the reactant complex of the gas-phase protolysis W((CH3)3CN)2(N(CH3)2)2 + CH3OH → W((CH3)3CN)2(N(CH3)2)(CH3O) + HN(CH3)2, singlet by ωB97X-D3(BJ) -> entropy difference ΔS vs. free reactants (298 K, 1 bar) -159.3 J/(mol K), total Hirshfeld charge of the reactant 1 fragment 0.05 e
OsAl in Pm-3m, Ni migration by the vacancy mechanism, on Al's site, paired with a vacancy of Al by r2SCAN (remark: in the lowest pair an atom of Os has filled the Al vacancy and left its own site empty) -> QTAIM charge of Ni in the ground-state configuration 0.11 e, magnetic moment of Ni in the lowest-energy state 0 μ_B, relaxation volume in the lowest-energy state -4.1 Å³, closest Ni-Os contact in the lowest-energy structure 2.52 Å, closest Ni-Al contact in the lowest-energy structure 2.90 Å